bare Ta(110), ordered monolayer of the phosphonic acid C12H11O3P (R-PO(OH)2 → RPO3H* + ½ H2, R = biphenyl-4-yl); r²SCAN+rVV10 on rev-vdW-DF2 geometries (remark: this kind of calculation missed its lab check; at one density or more, a proton has passed between the heads, so the equation gives their average form); surface coverage that minimizes the energy per molecule (out of 3.72, 4.35 and 5.21): 3.72 molecules/nm²
clean Au(111), ordered monolayer of the carboxylic acid C7H5F9O2 (R-COOH → RCOO* + ½ H2, R = 1H,1H,2H,2H-perfluorohexyl); optB88-vdW on rev-vdW-DF2 geometries (remark: this kind of calculation missed its lab check; without the herringbone reconstruction); surface coverage that minimizes the energy per molecule (out of 2.29, 2.75 and 3.43): 2.29 molecules/nm²
bare Ag(111), ordered monolayer of the alcohol C8H18O (R-OH → RO* + ½ H2, R = octyl); BEEF-vdW on rev-vdW-DF2 geometries (remark: this kind of calculation missed its lab check); surface coverage that minimizes the energy per molecule (out of 3.97, 4.63 and 5.56): 4.63 molecules/nm²
bare wurtzite ZnO(10-10), ordered monolayer of the sulfonic acid C10H5F17O3S (R-SO3H → RSO3* + H*, R = 1H,1H,2H,2H-perfluorodecyl, H* on a surface anion); BEEF-vdW on rev-vdW-DF2 geometries (remark: this kind of calculation missed its lab check); surface coverage that minimizes the energy per molecule (out of 1.99, 2.39 and 2.98): 2.98 molecules/nm²
bare Ni(111), ordered monolayer of the sulfonic acid C12H26O3S (R-SO3H → RSO3* + ½ H2, R = dodecyl); rev-vdW-DF2 (remark: this kind of calculation missed its lab check); surface coverage that minimizes the energy per molecule (out of 3.21, 3.85 and 4.81): 4.81 molecules/nm²
clean Co(0001), ordered monolayer of the carboxylic acid C19H38O2 (R-COOH → RCOO* + ½ H2, R = octadecyl); optB88-vdW on rev-vdW-DF2 geometries (remark: this kind of calculation missed its lab check); surface coverage that minimizes the energy per molecule (out of 3.81, 4.76 and 5.44): 5.44 molecules/nm²
clean Rh(111), ordered monolayer of the carboxylic acid C8H8O2 (R-COOH → RCOO* + ½ H2, R = benzyl); BEEF-vdW on rev-vdW-DF2 geometries (remark: this kind of calculation missed its lab check); surface coverage that minimizes the energy per molecule (out of 3.22, 4.02 and 4.6): 3.22 molecules/nm²